Computed values

Calculations on tetragonal BaAu$_2$GaAl (P4/nmm, #129) with r²SCAN yield a 5p-projected electron count per Ba site in the occupied bands of 6.0, a normalized first moment of the occupied Ba 5p projected density of states about E$_F$ of -13.46 eV, a 5d-projected electron count per Au site in the occupied bands of 9.6, a normalized first moment of the occupied Au 5d projected density of states about E$_F$ of -5.04 eV, a 4s-projected electron count per Ga site in the occupied bands of 1.5 and a normalized first moment of the occupied Ga 4s projected density of states about E$_F$ of -5.84 eV.
Calculations on triclinic Ag$_6$MgMo$_{10}$O$_{33}$ (P1, #1) with r2SCAN+U yield an atomic volume of 13.7 Å3/atom.
Calculations on hexagonal Ba$_2$PdAuBi$_2$ (P-6m2, #187) with r2SCAN+rVV10 yield a Bader volume averaged over Ba sites of 28.6 Å^3, a Bader volume averaged over Pd sites of 28.5 Å^3, a Bader volume averaged over Au sites of 31.6 Å^3 and a Bader volume averaged over Bi sites of 37.0 Å^3.
With r²SCAN, we obtain for monoclinic AgHfTeO$_6$ (C2/c, #15) an effective hole mass 11° away from the [101] direction of 1.8 m_0, a hole eff. mass (b direction) of 3.7 m_0 and an effective hole mass 21° away from the [10−1] direction of 4.4 m_0.
Calculations on orthorhombic Sr$_4$In$_3$Sn (Pmm2, #25) with r²SCAN yield a ħω_p of 1.34 eV, a root mean square (RMS) electron velocity on the Fermi surface of 2.95 ×10⁵ m/s, a product of electrical resistivity ρ and carrier mean free path λ of 95.1 ×10⁻¹⁶ Ω m², a min. plasma freq. of 0.67 eV, a Drude plasma energy (maximum over directions) of 2.02 eV and a resistivity–mean free path product along the best axis of 49.4 ×10⁻¹⁶ Ω m².
With r2SCAN+rVV10, we obtain for C10H12AgF4N2NbO3 (Cmme) a 2p-projected electron count per F site in the occupied bands of 5.5 and an occupied F 2p band center relative to the valence band maximum of -4.92 eV.
With r²SCAN, we obtain for tetragonal K$_2$Na(NH$_2$)$_3$ (P4$_2$/m, #84) an elastic shear modulus of 9.6 GPa, a Young modulus of 24.5 GPa, a Poisson ratio of 0.27, a density ρ of 1.65 g/cc, a hydrostatic bulk modulus of 17.9 GPa and a universal anisotropy index A^U of 0.09.
Calculations on orthorhombic Zr$_2$Co (Immm, #71) with r²SCAN yield a ħω_p of 3.75 eV, a root mean square (RMS) electron velocity on the Fermi surface of 3.13 ×10⁵ m/s, a product of electrical resistivity ρ and carrier mean free path λ of 12.1 ×10⁻¹⁶ Ω m², a min. plasma freq. of 2.31 eV, a Drude plasma energy (maximum over directions) of 4.92 eV and a resistivity–mean free path product along the best axis of 6.99 ×10⁻¹⁶ Ω m².